Calculated properties

K₂LaReN₄ (100) (I-4), t_film = 12.1 Å by r2SCAN => mean nearest-neighbour (NN) spacing 2.120 angstrom, film thickness t from the outermost nuclear positions 11.05 angstrom, smallest interatomic separation 1.802 angstrom
Ta₂Ru₃ (110) (I4/mmm), t_film = 8.9 Å by r2SCAN => mean nearest-neighbour (NN) spacing 2.564 angstrom, film thickness t from the outermost nuclear positions 6.820 angstrom, smallest interatomic separation 2.493 angstrom
LiTaCoGa (110) (F-43m), t_film = 10.3 Å by r2SCAN => mean nearest-neighbour (NN) spacing 2.462 angstrom, film thickness t from the outermost nuclear positions 10.92 angstrom, smallest interatomic separation 2.349 angstrom
Ir2Rh (Immm), (001) surface, 16.2 Å film by r2SCAN => mean nearest-neighbour (NN) spacing 2.643 angstrom, film thickness t from the outermost nuclear positions 14.60 angstrom, smallest interatomic separation 2.577 angstrom
AuCuSi (110) (F-43m), t_film = 6.1 Å by r2SCAN => mean nearest-neighbour (NN) spacing 2.431 angstrom, film thickness t from the outermost nuclear positions 4.223 angstrom, smallest interatomic separation 2.380 angstrom
Nb₅Mo₄Fe (110) (P4/mmm), t_film = 9.0 Å by PBEsol => mean nearest-neighbour (NN) spacing 2.641 angstrom, film thickness t from the outermost nuclear positions 6.696 angstrom, smallest interatomic separation 2.425 angstrom
barium orthosilicate (010) (P2₁/m), t_film = 11.4 Å by HSE06 => mean nearest-neighbour (NN) spacing 1.911 angstrom, film thickness t from the outermost nuclear positions 10.68 angstrom, smallest interatomic separation 1.617 angstrom
platinum monoboride, (11-20)-oriented film, t ≈ 9 Å, outermost Pt atoms replaced with Ag by PBEsol => mean nearest-neighbour (NN) spacing 1.980 angstrom, thickness between the outermost atoms 8.201 angstrom, shortest interatomic distance between a substituted site and the remainder of the film 2.290 angstrom
NiSnSb (0001) (R-3m), t_film = 21.1 Å by r2SCAN => mean nearest-neighbour (NN) spacing 2.675 angstrom, film thickness t from the outermost nuclear positions 19.45 angstrom, smallest interatomic separation 2.577 angstrom
sodium ozonide (010) (Imm2), t_film = 10.8 Å by r2SCAN => mean nearest-neighbour (NN) spacing 1.581 angstrom, film thickness t from the outermost nuclear positions 10.31 angstrom, smallest interatomic separation 1.311 angstrom
AuCu₂In₄ (100) (C2/m), t_film = 10.7 Å by r2SCAN => mean nearest-neighbour (NN) spacing 2.648 angstrom, film thickness t from the outermost nuclear positions 10.07 angstrom, smallest interatomic separation 2.579 angstrom
YbRu₂Ge₂ (100) (I4/mmm), t_film = 4.2 Å by r2SCAN => mean nearest-neighbour (NN) spacing 2.532 angstrom, film thickness t from the outermost nuclear positions 2.851 angstrom, smallest interatomic separation 2.457 angstrom